PBEsol gives MnCo (Pm-3m) (+1.5% uniaxial strain along [001]) a density of 8.491 g/cm³, a mean distance to the nearest neighbour of 2.437 Å, a shortest distance from Co to its first shell of neighbours of 2.437 Å, a longest distance from Co to its first shell of neighbours of 2.437 Å and a mean transverse strain of -0.495 %. rVV10 gives BTe3O3F15 (P63/m) (+3% biaxial strain in the (0001) plane, other dimensions held) an energy relative to the unstrained cell of 3.194 meV/atom and a mean in-plane stress, positive in tension of 0.999 GPa. HSE06+D3 predicts that trigonal Hf2S4Se2Sn (P3m1) (pressure: 0.5 GPa) has a change in volume of -2.306 %. MACE-MPA-0 (machine-learned potential) gives tetragonal AlAuMg2Te4 (I-42m) a lowest optical phonon at the zone centre (negative if imaginary) of 18.17 cm⁻¹.